With r2SCAN+rVV10, we obtain for tetragonal Ba$_4$PtP$_2$ (I-42d) (temperature: 300) a lattice thermal conductivity κ$_L$ in the c direction at room temperature from the phonon BTE with the r2SCAN functional of 1.25 W m-1 K-1.
With r2SCAN, we obtain for orthorhombic Y$_2$Ti$_3$O$_9$ (P2$_1$2$_1$2$_1$) (remark: without LO-TO splitting) a highest Γ-point phonon frequency of 870 cm^-1.
With r2SCAN+rVV10, from the Fermi surface, we obtain for orthorhombic ErGa (Cmcm) a mean plasma frequency of 3.43 eV.
Calculations on rhombohedral LiMo$_4$N$_5$ (R3m) with anisotropic Eliashberg theory in r2SCAN yield a r2SCAN superconducting critical temperature from the anisotropic Eliashberg equations of 30.6 K.